First-principles data

crystal  symmetry  system  experiment  method  result
VIr2Be  Fm-3m  -  -  DFT (r2SCAN)  formation energy -0.6 eV atom⁻¹
BiGaO3  #8  compare: mixture  -  LDA against the same mixture  LDA energy relative to the mixture of competing phases 3 meV atom⁻¹
β-TaON  P21/c  -  -  hybrid DFT (HSE06)  formation energy -2.0 eV atom⁻¹
SiH3Br  #14  -  -  r²SCAN+D4  mean atomic volume 17 Å^3/atom
(SeOCl2)2(Cl2)  P-1  -  -  r²SCAN+D4  min ω_opt(Γ) 31 cm^-1; highest Γ-point phonon frequency including LO–TO splitting 969 cm^-1
HgCl  #2  -  Hg2Cl2 (I4/mmm): density = 7.15 g/cm³ (298 K), cohesive energy = 631.21 kJ/mol (enthalpy of atomisation at 298.15 K)  r²SCAN+rVV10  ρ_calc 7.47 g/cm^3; atomisation energy per atom 1.75 eV atom⁻¹
zinc-blende GaP  F-43m  -  refractive index = 3.2 (optical region)  HSE06, on the structure from r²SCAN, of the electrons alone, at long wavelengths  n (HSE06) 2.980; HSE06 birefringence 0.000
YFeGeSi  Cmcm  -  -  DFT (r2SCAN)  highest magnetic moment on any atom 1.05 μB; spontaneous magnetization 0.00 T; abs((N_↑ − N_↓)/(N_↑ + N_↓)) at EF 0.0 %; energetic preference for ferromagnetism over the lowest-lying alternative ordering -58.6 meV per magnetic atom
KAgAu2Se2  P3121  -  -  hybrid DFT (HSE06)  net magnetic moment μ 0.0 Bohr magnetons per atom
hexagonal SrNiO3  P63/mmc  -  -  G0W0 with the Bethe-Salpeter equation (from r²SCAN)  G0W0-BSE energy of the first direct exciton 1.68 eV; first singlet exciton binding energy using G0W0 levels 1.30 eV
La6Co13Sb  #140  -  -  DFT (r2SCAN)  formation energy -0.2 eV atom⁻¹
Rb3Bi2Br9  #146  -  Rb3Bi2Br9 (orthorhombic, Pnma): band gap = 2.62 eV  DFT (r2SCAN)  calculated band gap 3.9 eV
NaZnSb  #187  -  -  HSEsol  calculated direct gap Eg^dir 1.31 eV; ρ_calc 4.30 g/cm^3; E_hull (compound itself excluded from the hull) 63 meV atom⁻¹
Fe2O3  #5  -  Fe2O3 (hematite, R-3c): density = 5.26 g/cm³ (from specific gravity)  r²SCAN+U  ρ_calc 4.86 g/cm^3; E_hull (compound itself excluded from the hull) 46 meV atom⁻¹
Tl2Ag2SiS4  C2/c  ion: Ag, by: vacancy  -  the learned potential PET-MAD (on structures that it relaxed and DFT didn't)  MLIP energy barrier for silver migration via the vacancy mechanism 0.67 eV; MLIP migration energy for three-dimensional vacancy-mediated Ag diffusion 0.77 eV
GdMnSi  P4/nmm  -  -  DFT (PBE)  formation energy -0.6 eV atom⁻¹
Bi2OCl2F2  P-1  -  -  r²SCAN+rVV10  calculated band gap 3.9 eV
KCO2F  #110  -  -  hybrid DFT (HSE06)  calculated direct gap Eg^dir 7.68 eV
YAu8  I4/mmm  -  -  DFT (r2SCAN)  mean atomic volume 19 Å^3/atom
BeGa2SnAs4  I-4  -  -  DFT (r2SCAN)  net magnetic moment μ 0.0 Bohr magnetons per atom
KSeO3  P21/m  -  -  DFT (r2SCAN)  mean atomic volume 20 Å^3/atom
double perovskite Cs2KAgF6  -  -  -  DFT (r2SCAN)  ρ_calc 4.48 g/cm^3; E_hull (compound itself excluded from the hull) -61 meV atom⁻¹; atomisation energy per atom 3.41 eV atom⁻¹
KMnO2  #59  -  -  r²SCAN+rVV10  net magnetic moment μ 0.0 Bohr magnetons per atom
K2BaSrAs2  #26  -  -  r²SCAN+rVV10  ρ_calc 3.60 g/cm^3; E_hull (compound itself excluded from the hull) 13 meV atom⁻¹; atomisation energy per atom 3.02 eV atom⁻¹